First-principles data

Formula	Symmetry	Method	Total magnetic moment per atom [Bohr magnetons per atom]
FeCuAl	P4/nmm	PBEsol	0.61
Cr3Ga	Fm-3m, no. 225	r²SCAN	0.74
B2 CoSi	-	LDA	0.09
tetragonal TmAgTe2	-	HISS	0.50